Q: What does rev-vdW-DF2 give for scission of surface-bound Zn(C$_2$H$_5$)Cl into surface-bound ZnCl and C$_2$H$_5$ on Mo(110) (remark: this method missed its lab check; only an estimate, as no saddle converged; a reactant or product has no intact minimum)?
A: The saddle-point energy with respect to the gaseous reactant is -0.35 eV.

Q: What does r²SCAN+rVV10//rev-vdW-DF2 give for the reaction Ru(acac)3* → Ru(CH3C(O)CHC(CH2)O)(acac)2* + H* on Ru(0001) precovered with 5.0 O per nm² (1.59 nm² cell, acac: acetylacetonate) (remark: the same calculation in rev-vdW-DF2 missed its lab check on clean surfaces' barriers; any barrier to entering the layer is left out)?
A: The saddle-point energy with respect to the gaseous reactant is -3.26 eV.

Q: What does r²SCAN+rVV10//rev-vdW-DF2 give for HCl(a) → Cl(a) + H(a) on the Rh(111) surface predosed with iodine to a coverage of 6.0 atoms/nm² (A = 1.01 nm²) (remark: the same calculation in rev-vdW-DF2 missed its lab check on clean surfaces' barriers; any barrier to entering the layer is left out; the slab's lower magnetic state isn't used)?
A: The saddle-point energy with respect to the gaseous reactant is -0.37 eV.